First-principles data

At the PET-MAD-S 1.6 (machine-learned potential) level, Nb2W3 (I4/mmm) shows a volume per atom of 16.8 Å3/atom.